Simulation summary

Calculations on tetragonal RbPd4AuP2 [#139] with r2SCAN yield an E_form of -0.26 eV atom⁻¹.

With r²SCAN+rVV10, we obtain for trigonal HfZnAs2 [#156] a net spin moment of 0.00 μ_B/atom.

With r²SCAN+rVV10, we obtain for rhombohedral Cs2Sn(OH)6 [#148] a max. Brillouin FOM (n⁷p²/ρv) of 176.7 10⁻⁹ m² s/kg, a pressure derivative of the average refractive index (dn/dP) of 18.69 10⁻³ per GPa, a stress-optical constant C_max of 6.8 per TPa and a maximum acousto-optical figure of merit n⁶p²/(ρv³) for longitudinal sound waves of 15.77 10⁻¹⁵ s³/kg.

With DD-r²SCANH with spin-orbit coupling, we obtain for orthorhombic Li3SbS4 [#31] an offset of the lowest direct gap above the band gap computed with DD-r²SCANH of 0.08 eV.

Calculations on cubic CaSn3 [#221] with r2SCAN yield a density ρ of 6.17 g/cc, a decomposition energy (negative if stable) of 55 meV per atom and a density of states at the Fermi energy of 0.22 per eV per atom. In experiments on it, the density is 5.989 g/cm³ (298 K).

With r²SCAN+rVV10, we obtain for orthorhombic HgZnS2 [#26] a V/N of 22.2 Å3/atom.

With r2SCAN, we obtain for tetragonal ThRu2Ge2 [#139] an electrical resistivity due to phonon scattering at 300 K along the least resistive direction of 12.44 μΩ-cm, a ρ_max/ρ_min over crystal directions of 3.06, a phonon-limited resistivity at 77 K from the Ziman formula (r2SCAN) of 4.23 μΩ-cm, a r2SCAN relative temperature coefficient of the electron-phonon resistivity, d(ln ρ)/dT, at 300 K of 0.353 % per K, a r2SCAN Drude scattering time τ at 300 K of 11.6 fs and a ħω_p (r²SCAN) of 4.33 eV.

With r²SCAN+rVV10, we obtain for monoclinic NaPS3 [#6] a net spin moment of 0.00 μ_B/atom.

With r2SCAN, we obtain for orthorhombic Zr3Cu4Si4 [#71] an E_form of -0.62 eV atom⁻¹.

With r2SCAN, we obtain for rhombohedral KIO3 a highest zone-centre vibrational wavenumber excluding the longitudinal-optical (LO) shift of 746 cm⁻¹, a dominant Raman peak position (120–400 cm⁻¹ window) of 161 cm⁻¹, a Raman efficiency of the most intense line between 120 and 400 cm⁻¹ of 68.5 10⁻⁹ per cm and steradian, a Raman efficiency summed over all non-longitudinal modes between 120 and 400 cm⁻¹ of 162.1 10⁻⁹ per cm and steradian and an integrated intensity of the strongest Raman peak between 120 and 400 cm⁻¹ relative to the whole spectrum of 2 %.

Calculations on a (110) slab of α-MgH2 [#136] with r2SCAN yield a VBM depth below vacuum of 6.25 eV.

Calculations on hexagonal Ba2MgGa3 [#191] with r2SCAN yield a V/N of 31.3 Å3/atom.

Calculations on Ca3Cd2 [P4/mbm] with r2SCAN yield a density ρ of 3.60 g/cc, a decomposition energy (negative if stable) of 13 meV per atom, a cohesive energy of 1.98 eV atom⁻¹ and a density of states at the Fermi energy of 0.76 per eV per atom.

With r2SCAN, we obtain for rhombohedral SbIO6 [#148] a highest zone-centre vibrational wavenumber excluding the longitudinal-optical (LO) shift of 830 cm⁻¹, a strongest Raman mode frequency of 326 cm⁻¹, a Raman efficiency of the most intense line above 50 cm⁻¹ of 1139.8 10⁻⁹ per cm and steradian, a total Raman scattering efficiency above 50 cm⁻¹ (excluding LO modes) of 1575.2 10⁻⁹ per cm and steradian and an integrated intensity of the dominant Raman line normalised to the sum over all lines above 50 cm⁻¹ (LO lines excluded) of 72 %.

With r²SCAN+rVV10, we obtain for orthorhombic Cu3TeI [#25] an effective hole mass mh* along the direction of largest mass of 5.91 m₀, a splitting between the top two valence bands at the VBM of 0.09 eV, a minimum interband spacing to the next-higher band over near-edge electron states of 2.01 eV, a minimum splitting between the top two valence bands near the VBM of 0.07 eV and a max(⟨me*⟩, ⟨mh*⟩) of 0.55 m₀.

Calculations on orthorhombic LiCa2Pt2 [#71] with r2SCAN yield a 300 K resistivity of 8-nm-wide square nanowires calculated with the r²SCAN functional of 11.9 μΩ-cm.